## trigonal CdZn₂S₂Se in P3m1, Au on the Zn site (AuZn) (next to 3 S and 1 Se), site fraction 1/8
GGA-PBE results
remark: doubtful: it includes the strain energy of another functional's geometry
ΔE_sub: 2.57 eV

## hexagonal LiRh in P6̄m2, neutral Rh vacancy (VRh), calculated in a cell of 36 atoms
GGA-PBEsol results
average nearest-neighbor outward relaxation at the defect site: -0.007 angstrom
largest displacement of a host atom: 0.051 angstrom

## titania, film with its surfaces parallel to the (100) planes, ~14 Å thick
GGA-PBEsol results
ionization energy: 7.60 eV

## monoclinic As₂Sb₂Se₃Te₃ in Cm, 2D sheet, number of layers: 2
PBE+D3(BJ) results
remark: doubtful
ionization energy: 4.45 eV

## trigonal In₂Ga₆Se₅S₃ in P3m1, neutral Se vacancy (VSe) (site 5 of 5), supercell size: 48 atoms, reference: pure elements
PET-OMat-S+D3(BJ) (machine-learned potential) results
formation enthalpy: 2.82 eV

## tetragonal Al₄NAs₃ in I4̄2m
GFN1-xTB (tight binding) results
atomic volume: 18.6 Å³ per atom

## hexagonal ScHf₃ in P6₃/mmc, (0001)-oriented surface, 5.0 Å slab
PW91 results
work function Φ: 4.02 eV

## rhombohedral InSbSe₃ in R3m, 2D sheet, number of layers: 2
LDA (VWN) results
remark: doubtful: it includes the strain energy of another functional's geometry
cleaving energy: 0.27 J/m^2

## Mg10CdPb in P-62m, (10-10) surface, 14.3 Å film
DFT-LDA results
work function Φ: 2.98 eV

## monoclinic ordered Ga₀.₈Al₀.₂As in Cm
r²SCAN results
electron effective mass: 0.06 m_e

## TaAsBr in R3m, sheet, 1 layer
GGA-PBEsol results
electronic density of states near the Fermi level (within about 0.2 eV): 1.043 states/eV per atom

## tetragonal niobium phosphide in I4₁md, (1 1 0)-oriented surface, 7.0 Å slab
r²SCAN results
avg. NN distance rNN: 2.458 angstrom
distance between the top and bottom atomic planes of the slab: 6.033 angstrom
minimum distance between any two atoms: 2.381 angstrom

## In4Ga2TeSe5 in Cm, sheet, 2 layers
r²SCAN+D3(BJ) results
ionization energy: 5.69 eV

## rhombohedral ordered Ga₀.₄In₀.₆As in R3m
DFT-LDA results
remark: doubtful: it includes the strain energy of another functional's geometry
E_f: -0.24 eV per atom

## ZnSiSb2 in R3m, (11-20) surface, 8.6 Å film
GGA-PBE results
avg. NN distance rNN: 2.579 angstrom
distance between the top and bottom atomic planes of the slab: 7.606 angstrom
minimum distance between any two atoms: 2.499 angstrom

## tetragonal YCuCoP₂ in I4̄m2, (1 0 0)-oriented surface, 3.9 Å slab
GGA-PBE results
avg. NN distance rNN: 2.306 angstrom
distance between the top and bottom atomic planes of the slab: 5.228 angstrom
minimum distance between any two atoms: 2.141 angstrom

## In3GaSe4 in Pm, sheet, 2 layers
r²SCAN+D3(BJ) results
remark: doubtful
ionization energy: 5.98 eV

## orthorhombic Li₂Ag₂SO in Immm
GGA-PBE results
ρ_calc: 4.348 g/cm3
avg. NN distance rNN: 2.104 angstrom
lattice parameter along the a axis: 4.125 angstrom
b-axis lattice constant: 9.881 angstrom
cell length c: 10.41 angstrom
mean bond length at the O site for 6-fold coordination: 2.062 angstrom

## monoclinic Ti₄CoIrNi₂Si₄ in Pm
r²SCAN results
E_f: -0.88 eV per atom

## monoclinic WSSe in Cm, 2D sheet, 1-layer slab
r²SCAN+rVV10 results
hole conductivity effective mass (directional harmonic mean): 0.408 m_e

## trigonal ordered HfS₁.₅Se₀.₅ in P3m1, neutral S vacancy (VS) (site 2 of 3), supercell size: 24 atoms, reference: pure elements
GGA-PBE results
remark: doubtful: it includes the strain energy of another functional's geometry
formation enthalpy: 3.87 eV

## spinel magnesium gallate in Fd3̄m, Bi on the Mg site (BiMg), site fraction 1/4
DFT-LDA results
lattice parameter along the a axis: 8.440 angstrom
average bond length at the dopant site (4 nearest neighbors): 2.195 angstrom
relative variation of the volume per atom: 6.678 %

## rhombohedral Ga₃Bi₃Al₂O₁₂ in R3
GGA-PBEsol results
electron effective mass: 1.75 m_e

## 15R-silicon carbide, neutral antisite Si on the C sublattice (SiC) (site 2 of 5), 40-atom simulation cell, C-rich chemical potentials
GGA-PBEsol results
formation enthalpy: 5.06 eV

## trigonal Al₂NP in P3m1, neutral P vacancy (VP), -2% biaxial strain in the (0001) plane of the ordered structure, 36-atom supercell, referenced to the pure elements
PW91 results
remark: doubtful: it includes the strain energy of another functional's geometry
formation enthalpy: 0.33 eV

## monoclinic ordered AlAs₀.₆Sb₀.₄ in C2
MACE-MPA-0 (machine-learned potential) results
E_f: -0.34 eV per atom

## monoclinic LiBi₈InTe₁₄ in P2/m
DFT-LDA results
E_f: -0.28 eV per atom

## trigonal LaY₃O₆ in P3m1, (112̄0)-oriented surface, 5.6 Å slab
r²SCAN results
E_surf: 1.44 J/m^2

## Pb4S2SeTe in R3m, (11-20) surface, 11.0 Å film
r²SCAN0 results
ionization energy: 5.40 eV

## monoclinic ordered MoSe₀.₅S₁.₅ in Cm
PBE+D3(BJ) results
ΔH_mix relative to MoS₂ (R3m) and MoSe₂ (R3m): 1.130 meV atom⁻¹

## CuPt-ordered In₀.₅Ga₀.₅Sb in R3m, (112̄0)-oriented surface, 4.5 Å slab
GGA-PBE results
ionization energy: 4.83 eV

## CeNi2GaAs in I4mm, (100) surface, 8.1 Å film
r²SCAN results
remark: doubtful
electronic density of states near the Fermi level (within about 0.2 eV): 1.386 states/eV per atom